First-principles data

* [Sb(C₁₀H₁₃N₂O₈)](aq), octahedral, singlet, ligand bound by 2 amine N and 4 carboxyl O, protonated at carboxyl O; ligand, in any protonation state: ethylenediaminetetraacetate: B3LYP-D4/C-PCM with 12 explicit outer waters average bond distance between Sb and the carboxyl O of the ligand 2.369 Å, avg. d(Sb–N_amine) 2.405 Å, number of hydrogen bonds donated to outer-sphere water molecules 1, H-bond count with outer waters (solute as acceptor) 7